Simulation summary

monoclinic Ga₂O₃, (Zn(Ga)–Mg(Ga)) defect complex, charge 0, spin 1, on the Ga site with 4 O at a mean 1.84 Å and the Ga site with 6 O at a mean 2.00 Å, about C1 symmetry, nucleus: Mg with 6 O at 2.01 to 2.13 Å, part of the defect, 2.07 Å from the atom with the most spin; hybrid DFT (HSE06) (remark: the ground state is unsure; the isotropic part lacks core polarization); smallest-magnitude principal value of the ²⁵Mg hyperfine tensor: 0.83 MHz; ²⁵Mg A-tensor eigenvalue ranked second by absolute value: 1.21 MHz; ²⁵Mg HFC principal component Aii (largest in magnitude): 1.27 MHz
c-BN, (Mg(B)–C(N)) defect complex, charge +1, spin 1/2, about C1 symmetry, nucleus: Mg with 3 N at 1.86 to 1.93 Å and 1 C at 1.92 Å, part of the defect, 1.93 Å from the atom with the most spin; hybrid DFT (HSE06) (remark: probably depends on the cell's size; the isotropic part lacks core polarization); smallest-magnitude principal value of the ²⁵Mg hyperfine tensor: 6.43 MHz; ²⁵Mg A-tensor eigenvalue ranked second by absolute value: 13.1 MHz; ²⁵Mg HFC principal component Aii (largest in magnitude): 13.4 MHz
MgO, S(O), charge +3, spin 1/2, about C1 symmetry, nucleus: Mg with 5 O at 1.91 to 2.17 Å and 1 S at 2.35 Å, 2.35 Å from the atom with the most spin; hybrid DFT (HSE06) (remark: this charge is never the stable one; the isotropic part lacks core polarization); smallest-magnitude principal value of the ²⁵Mg hyperfine tensor: 1.93 MHz; ²⁵Mg A-tensor eigenvalue ranked second by absolute value: 3.34 MHz; ²⁵Mg HFC principal component Aii (largest in magnitude): 3.49 MHz
cubic diamond (C), (Mg(C)–Ge(C)) defect complex, charge -1, spin 1/2, about Cs symmetry, nucleus: Mg with 9 C at 1.81 to 2.22 Å and 1 Ge at 2.25 Å, part of the defect, 1.81 Å from the atom with the most spin; hybrid DFT (HSE06) (remark: the isotropic part lacks core polarization); smallest-magnitude principal value of the ²⁵Mg hyperfine tensor: 1.46 MHz; ²⁵Mg A-tensor eigenvalue ranked second by absolute value: 6.68 MHz; ²⁵Mg HFC principal component Aii (largest in magnitude): 7.40 MHz